Simulation summary

Compound	Case	Functional	Remark	Result
hydroxylated α-Al2O3(1-102), with 4.1 terminal OH and 4.1 bridging OH per nm²	ordered monolayer of the silanetriol C10H7F17O3Si (O-H* + R-Si(OH)3 → O-Si(OH)2R* + H2O, R = 1H,1H,2H,2H-perfluorodecyl), 2.74 molecules per nm², 2 per cell	rev-vdW-DF2	this kind of calculation missed its lab check; such changes were mostly too negative; the silanes aren't cross-linked	work function shift ΔΦ on coating (vacuum-level step, excluding band bending) 0.93 eV
Ag(111) (clean surface)	ordered monolayer of the carboxylic acid C13H10O2 (R-COOH → RCOO* + ½ H2, R = biphenyl-4-yl), 3.47 molecules per nm², 1 per cell	rev-vdW-DF2	this kind of calculation missed its lab check; such changes were mostly too negative	ΔΦ -0.36 eV